When a C atom (in C5H5Mg; bonded to H, 2 C and Mg; one of 5 alike) of the adsorbed product of the step Ge-H* + MgCp2 → Ge-Mg(C5H5)* + CpH on (2×1)-reconstructed Ge(100) surface with each dimer atom capped by one H (areal coverage of 0.78 per square nanometer) is calculated with PBEsol ΔSCF on r2SCAN+rVV10 geometries (remark: not checked against measurements; the product may have lower forms), the core-level C 1s binding-energy shift (relative to C bonded to H, 2 C and Mg in gaseous MgCp2) is -0.55 eV.

When a single Mn adatom on bare NiAl(110) is calculated with transition-state theory on r2SCAN+rVV10 (remark: this method missed its lab check on barriers), the rate per path of hopping in the easiest direction (25 °C) is 380000 s⁻¹, the rate per path of hopping in the easiest direction (100 °C) is 1.1e+07 s⁻¹, the rate per path of hopping in the easiest direction (250 °C) is 4.7e+08 s⁻¹ and the rate per path of hopping in the easiest direction (400 °C) is 3.8e+09 s⁻¹.

When a nearest-neighbor As_Si–Be_Si pair in 4H-SiC (No. 186) (4H polytype, charge 0, spin 1/2, on the hexagonal site of Si and the quasi-cubic site of Si, about C1 symmetry, nucleus: Si with 4 C at 1.86 to 1.90 Å, 1.86 Å from the atom with the most spin, the 3rd highest in isotropic coupling's size of 3 such) is calculated with hybrid DFT (HSE06), the net spin on the atom (in its Voronoi cell) is 0.004 electrons, the net s spin on the atom (in its PAW sphere) is -0.003 electrons, the net p spin on the atom (in its PAW sphere) is -0.007 electrons and the net d spin on the atom (in its PAW sphere) is 0.009 electrons.

We ran harmonic transition-state theory on rev-vdW-DF2 on the loss of one Cl atom from adsorbed RuCl2(CO)3 to the Ru(0001) surface, leaving RuCl(CO)3* and Cl*, at a silicon precoverage of 11.8 atoms per nm² (supercell area of 1.02 nm²) (remark: this method missed its lab check on clean surfaces' barriers; the layer has a lower arrangement that the search missed; an earlier saddle may be higher; may be too fast, as any rise to the separated fragments isn't counted) and found that its log10 of the reaction probability per collision from the gas (300 °C) is 0.0.

We ran DFT (PBEsol) on the rearranged configuration of C initially on the Mo site in Al5Mo (No. 167) (remark: not checked against measurements; a host atom left its site as it relaxed) and found that its formation energy relative to that of C's most stable site (extreme Al-rich limit, where a native defect costs no energy) is 0.00 eV, its formation energy relative to that of C's most stable site (extreme Mo-rich limit, where a native defect costs no energy) is 2.37 eV and its formation energy relative to that of C's most stable site (chemical potentials midway between their two extremes) is 1.09 eV.

When a nearest-neighbor Se_Si–Zn_Si pair in diamond cubic Si (charge +1, spin 1/2, about Cs symmetry, nucleus: Si with 1 Zn at 2.33 Å and 3 Si at 2.33 to 2.34 Å, 4.0 Å from the atom with the most spin) is calculated with DD-PBE0 on HSE06 geometries (remark: probably depends on the cell's size; rough, as it's sensitive to the k-mesh; the isotropic part lacks core polarization), the isotropic ²⁹Si hyperfine coupling a is 7.97 MHz and the axial ²⁹Si hyperfine coupling b (A∥ = a + 2b) is -1.31 MHz.

When the reaction Ni(NO)* → Ni* + NO* on Ni/Si-terminated NiSi(010) (axes b < a < c) is calculated with RPBE//rev-vdW-DF2, the activation barrier from the adsorbed reactant is 0.41 eV.

We ran RPBE//rev-vdW-DF2 on the reaction Ni(CH2CHCH2)* → Ni* + CH2CHCH2* on Al-terminated Ni2Al3(10-11) and found that its activation barrier from the adsorbed reactant is 0.87 eV.